Computed values

1. yttrium-doped tetragonal HfO2 (space group P42/nmc) with Y on 18.8% of its cation sites and compensating vacancies on 4.69% of its O sites, fully relaxed, single Hf26Y6O61 SQS: r2SCAN+rVV10 (remark: not checked against measurements; the tetragonal cell is distorted, and is tetragonal only on average; nearer to cubic than to tetragonal) average ion-clamped dielectric constant ε_∞ 4.58
2. clean InP(001)-(2×4) with surface heterodimers, reaction H2S(g) → SH* + H* (dissociative adsorption; SH goes to the In atom and H to the P atom) at the two atoms of one dimer (bare In and bare P), 2.77 nm² simulation cell: r2SCAN+rVV10 d(S-In) of the new bond, product 2.44 Å, d(H-P) of the new bond, product 1.42 Å
3. Ti(NH2)Br3 adsorbed on the N/Ti-terminated TiN(100) surface: RPBE//rev-vdW-DF2 (remark: the same calculation in rev-vdW-DF2 missed its lab check) energy of formation from Ti(s), HBr(g), NH3(g) and H2(g) -6.05 eV
4. amorphous In-Ga oxide (In:Ga = 1:1), O atom (bonded to 2 In and 1 Ga at 1.84 to 2.20 Å) (the lower in coupling of 2 such), defect-free, quenched sample 2: LAK on r2SCAN geometries (remark: such values missed their lab check; a learned potential made the glass) ¹⁷O NMR quadrupolar coupling parameter C_Q 4.50 MHz
5. hydroxylated (-111) surface of monoclinic ZrO2, with 4.5 bridging OH groups per nm², reaction O-H* + MoO2Cl2 → O-MoO2Cl* + HCl, 1.33 nm² periodic slab model: rev-vdW-DF2//r2SCAN+rVV10 (remark: r2SCAN+rVV10 missed its lab check on barriers; a higher saddle may lie on the way; includes a rearrangement of the surface; the saddle covers only part of the step) E_a from the adsorbed state 0.51 eV
6. gas-phase ion-pair formation e⁻ + GeMe2Cl → GeMeCl⁺ + CH3⁻ + e⁻: ωB97M-V//ωB97X-D3(BJ) (remark: not checked against measurements) 0 K thermochemical threshold energy 10.39 eV
7. a-SiO2 (normal density, bond-switching model), reaction Si-O + NH3 → Si-NH2 + H-O of one molecule with one Si-O bond, attack at the Si of one SiO4 unit, 1.62 Å bond taken as typical, leaving O shared by 2 Si with a bridging angle of 157°: rev-vdW-DF2 on r2SCAN+rVV10 geometries (remark: barely checked against measurements; the glass is a bond-switching model; probably about 0.2 eV too low, to judge by coupled cluster on molecules) energy of the transition state with respect to the separated reactants (free molecule and glass) 1.86 eV, activation energy E_a from the lowest-energy pre-reaction state at the bond 1.97 eV
8. monoclinic hafnium dioxide (space group P2_1/c), tantalum interstitial defect, charge 0, spin 1/2, about C1 symmetry, nucleus: Ta with 6 O at 2.07 to 2.35 Å and 3 Hf at 2.60 to 2.83 Å, part of the defect and with the most spin: DD-PBE0 on HSE06 geometries Voronoi atomic spin population ρ 0.366 electrons
9. dissociative ionization of gaseous FeF(CO)4 into Fe(CO)4 + F⁺ + 2 e⁻ by electron impact: PBE0-D3(BJ)//ωB97X-D3(BJ) (remark: not checked against measurements; a ground state's spin is unsure) 0 K thermochemical threshold energy 21.08 eV
10. regular In-O bond near the a-HfO2/a-In3GaZn2O8 interface, 2.3 Å into the amorphous In3GaZn2O8 from interface 1, total charge 0, reaction: among the atoms of In-O + HF, a step that breaks O-H and forms O-H: HSE06 (remark: one path at one site in one model; a more direct path may be much lower; not checked against measurements) forward barrier height 1.49 eV, reverse barrier 1.07 eV
11. cubic molybdenum (space group Im-3m), freestanding 0.73-nm-thick (111)-oriented thin film, slab of 8 atomic layers, ordered N adlayer (5.8 atoms/nm²) on the top surface: RPBE on rescaled r2SCAN geometries density of states at the Fermi energy per conductor atom 0.664 states/(eV atom)
12. Be + K system (two neutral atoms in free space), lowest-lying state found, central collision (b = 0), energy in the centre-of-mass frame: scalar-relativistic MP2 (remark: not checked against measurements) classical turning point at 1000 eV 0.2763 Å, classical turning point at 3000 eV 0.1518 Å
13. free-standing (101) slab of polar orthorhombic (Pca21) Hf0.5Zr0.5O2 with 8 cation layers, polar axis along c, alternating Hf and Zr planes, 4 H2O adsorbed on each surface and 1 H⁺ transferred from the positive to the negative surface per 37 Å² cell: one-shot HSE06 on r2SCAN+rVV10 orbitals and geometries (remark: this method missed its lab check; some molecules are loosely bound and turn easily; sensitive to the arrangement of H; the k-mesh can miss a band edge) depth of the bulk valence band maximum below the vacuum level of the positive polar face 7.04 eV, bulk-referenced ionization potential of the negatively polarized surface 5.71 eV
14. N dangling bond (backed by two Si) with added H near the interface of nitrided SiO2 on Si(001), depth in a-SiO2 = 2.0 Å, relative to interface 2: HSE06 (remark: one site in one model; a lower structure may be missing; this method missed its lab check) ΔE_pass (molecular H2 reference, E_F at Si midgap, negative if exothermic) -2.11 eV
15. SiGe (F-43m) with Bi on 3.7% of the Si sites (8.7×10²⁰ cm⁻³), ordered alloy, periodic array of neutral dopants, at the undoped r2SCAN lattice, no spin-orbit coupling: HSE06 on r2SCAN geometries (remark: not checked against measurements) penetration of the Fermi level into the rigid conduction band of the undoped host filled with as many electrons 0.269 eV, Fermi-level density of states N(E_F) for the same number of electrons in rigid host bands 5.2e+21 per eV per cm³
16. tetragonal pentatungsten trisilicide, monocrystalline with (101) top facet, current flow in the plane of that facet and normal to [11-1], zero surface specularity: r2SCAN + a Boltzmann size-effect model (remark: not checked against measurements; its bulk resistivity comes from a calculation that missed its lab check) thin-film resistivity at 295 K and 5 nm thickness 60.0 μΩ-cm, thin-film resistivity at 295 K and 10 nm thickness 52.5 μΩ-cm, thin-film resistivity at 295 K and 20 nm thickness 48.9 μΩ-cm